r2SCAN on PBEsol geometries gives randomly placed Ag atoms on Ir sites in Ir (Fm-3m) (12.0 per 100 lattice sites) a density of states at the Fermi level of 0.90 states/(eV atom).

DFT-PBEsol gives a free-standing 0.73 nm thick (110) film of Ni (#225) (6-atomic-layer-thick film) a density of states at the Fermi level of 1.76 states/(eV atom).

r2SCAN on PBEsol geometries gives amorphous Ru30Si45N25 (a-Ru30Si45N25) (quenched from the melt) (remark: a learned potential made the glass) a density of states at the Fermi level of 0.25 states/(eV atom).

DFT-r2SCAN gives a free-standing 0.74 nm diameter [10-10] nanowire of Ni2Al3 (P-3m1) (22 atoms per repeat, as Al14Ni8) (remark: partly reconstructed from the ideal cut; a lower structure may have been missed) an electronic DOS per atom at the Fermi energy (smearing applied, Fermi energy in the bandgap) of 0.151 states/(eV atom).

DFT-PBEsol gives randomly placed Mo atoms on Ru sites in Ru (#194) (defect-to-lattice-site ratio 12.0:100) a density of states at the Fermi level of 0.78 states/(eV atom).

DFT-PBEsol predicts that randomly placed W atoms on Ti sites in TiSi2 (#70) (concentration 9% on the titanium sublattice, 2.9 per 100 sites overall) has a density of states at the Fermi level of 0.30 states/(eV atom).

r2SCAN on PBEsol geometries gives randomly placed Rh atoms on Ru sites in AlRu (#221) (concentration 12% on the ruthenium sublattice, 6.1 per 100 sites overall) a density of states at the Fermi level of 0.71 states/(eV atom).

LDA on PBEsol geometries predicts that randomly placed interstitial F atoms in Al2Cu (#140) (defect-to-lattice-site ratio 11.9:100) (remark: a cell changed shape, which a film might not allow) has a density of states at the Fermi level of 0.26 states/(eV atom).